* one Au atom on free-standing pristine monolayer 1H-MoS2, at 6% biaxial tension, where the adatom comes to rest: r2SCAN+rVV10 Q_B(Au) 0.13 e, shortest Au–S distance d_min 2.24 Å
* Au_i in amorphous Ta50N32O18, starting positions at the largest voids, after relaxation, mean over sites: DFT (r2SCAN) (remark: a learned potential made the glass) Bader effective charge of Au at its stable site, positive for electron loss -0.81 e, Bader volume of Au at its equilibrium site 23.5 Å^3, Au magnetic moment at the energy minimum 0.0 Bohr magnetons, distance from Au to its nearest neighbor at rest 2.49 Å
* Mo2N (I41/amd, No. 141), Au hopping between interstitial positions: DFT (r2SCAN) Bader charge on Au in the most stable configuration -0.81 e, Au magnetic moment in the lowest-energy configuration 0.0 Bohr magnetons, defect relaxation volume in the ground state 23.6 Å^3, shortest Au–Mo interatomic distance in the most stable configuration 2.40 Å, shortest Au–N interatomic distance in the most stable configuration 2.84 Å
* one Au atom on free-standing pristine monolayer 1H-MoTe2, where it lands: r2SCAN+rVV10 Q_B(Au) -0.23 e, Au magnetic moment (Hirshfeld) 0.37 Bohr magnetons, total spin moment M_tot 1 Bohr magnetons, shortest Au–Te distance d_min 2.86 Å
* one Au atom on a free-standing trigonal-prismatic (1H) TaS2 monolayer missing one S atom from its upper face, adsorbed from above: rev-vdW-DF2 Q_B(Au) -0.40 e, Au magnetic moment (Hirshfeld) 0.00 Bohr magnetons, total spin moment M_tot 0 Bohr magnetons, shortest Au–Ta distance d_min 2.76 Å
* MoSi2 (I4/mmm, No. 139), vacancy-mediated Au diffusion, replacing silicon, with a silicon-site vacancy as its partner: DFT (r2SCAN) Bader charge on Au in the most stable configuration -0.87 e, Au magnetic moment in the lowest-energy configuration 0.0 Bohr magnetons, defect relaxation volume in the ground state 5.2 Å^3, shortest Au–Si interatomic distance in the most stable configuration 2.50 Å, shortest Au–Mo interatomic distance in the most stable configuration 2.65 Å
* single Au atom on a pristine 2D InSe sheet, one monolayer thick and freestanding, where the adatom comes to rest: r2SCAN+rVV10 Q_B(Au) -0.06 e, Au magnetic moment (Hirshfeld) 0.45 Bohr magnetons, total spin moment M_tot 1 Bohr magnetons, shortest Au–Se distance d_min 2.79 Å
* TaC (Fm-3m, No. 225), vacancy-mediated Au diffusion, replacing carbon, with a carbon-site vacancy as its partner: DFT (r2SCAN) net Bader charge of the Au atom in the transition state -1.00 e, transition-state gold magnetic moment 0.0 Bohr magnetons, saddle-point relaxation volume 20.4 Å^3, shortest Au-C interatomic distance at the saddle point 2.10 Å, shortest Au-Ta interatomic distance at the saddle point 2.49 Å
* WSi2 (I4/mmm, No. 139), vacancy-mediated Au diffusion, replacing tungsten, with a tungsten-site vacancy as its partner: DFT (r2SCAN) net Bader charge of the Au atom in the transition state -1.09 e, transition-state gold magnetic moment 0.0 Bohr magnetons, saddle-point relaxation volume 14.9 Å^3, shortest Au-Si interatomic distance at the saddle point 2.43 Å, shortest Au-W interatomic distance at the saddle point 2.91 Å
* Au single atom + V_S(top) + V_S(bottom), nearest pair, in free-standing 1T-TiS2 monolayer, where the adatom comes to rest: r2SCAN+rVV10 Q_B(Au) -0.49 e, Au magnetic moment (Hirshfeld) 0.01 Bohr magnetons, total spin moment M_tot 3 Bohr magnetons, shortest Au–Ti distance d_min 2.66 Å
* Au adatom on porous free-standing graphene lacking one six-atom ring, the 6 dangling-bond edge atoms each capped by one H, where the adatom comes to rest: r2SCAN+rVV10 Q_B(Au) -0.09 e, Au magnetic moment (Hirshfeld) 0.44 Bohr magnetons, total spin moment M_tot 1 Bohr magnetons, shortest Au–C distance d_min 2.14 Å
* monoclinic HfO2 (P21/c), interstitial Au, charge +1, atom: Au with 6 O at 2.07 to 2.60 Å and 4 Hf at 2.65 to 2.83 Å, part of the defect: DFT (r2SCAN) net Bader charge on Au in the ground state 0.30 e
* Au adatom on free-standing 1L 1H-WSe2 with a V_W + 3V_Se defect complex of adjacent sites, cut from the upper face, adatom site after deposition from below: r2SCAN+rVV10 Q_B(Au) -0.25 e, Au magnetic moment (Hirshfeld) 0.01 Bohr magnetons, total spin moment M_tot 1 Bohr magnetons, shortest Au–W distance d_min 2.68 Å
* single Au atom on freestanding 1H-NbS2 monolayer with an S divacancy formed by removing the top and bottom S atoms of one column, where the adatom comes to rest: rev-vdW-DF2 Q_B(Au) -0.51 e, Au magnetic moment (Hirshfeld) 0.00 Bohr magnetons, total spin moment M_tot 0 Bohr magnetons, shortest Au–Nb distance d_min 2.71 Å